[LAK on r2SCAN geometries] amorphous 1:1:4 indium-gallium-zinc oxide, O atom (bonded to 1 In, 1 Ga and 1 Zn; 2.82 Å from the defect) at an O vacancy holding two H (charge 0; as two H on metals; the missing O was bonded to 2 Ga and 1 Zn; nearest metals Zn at 1.9 Å, Ga at 1.9 Å, Ga at 2.1 Å, Ga at 3.0 Å and Ga at 3.1 Å) (remark: such values missed their lab check; a learned potential made the glass; includes a lasting rearrangement of the glass): ¹⁷O NMR quadrupolar coupling parameter C_Q = 5.00 MHz
[rev-vdW-DF2] TaH3Cp adsorbed on Si-terminated TaSi2(10-12) (remark: the surface itself rearranges): d(Ta_ads–Si_surf), shortest = 2.51 Å, nearest-neighbour distance from adsorbate Ta to surface Ta = 3.01 Å, d(H_ads–Ta_surf), shortest = 1.96 Å, d(H_ads–Si_surf), shortest = 1.90 Å, max. Ta-C bond length (adsorbate) = 2.40 Å, length of the longest C-C bond within the adsorbed species = 1.43 Å
[r2SCAN-D4/SMD//B3LYP-D4 with no outer waters] aqueous complex formation ([Zn(H2O)6]^2+ + C2O4^2- = [Zn(C2O4)(H2O)4] + 2 H2O), ligand, in any protonation state: oxalate (remark: the same calculation in ωB97M-V/SMD missed its lab check; the method's mean absolute error on like measurements is 8.8 log units): log K for binding at 25 °C = 13.2
[rev-vdW-DF2//r2SCAN+rVV10] bare Cu(111), reaction Hf(MeCp)2Me(OMe) → Hf(MeCp)2(OMe)* + Me* (Hf(MeCp)2Me(OMe) = methoxo(methyl)bis(methylcyclopentadienyl)hafnium) at a full inhibitor layer of butanethiol (bound by BuSH → C4H9S* + ½ H2; 6.1 per nm²), 1.48 nm² cell (remark: not checked against measurements; a product has no bond to the surface, and might desorb; a surface atom is drawn up, over an unknown barrier): ΔE, separated reactants → adsorbed products = 2.07 eV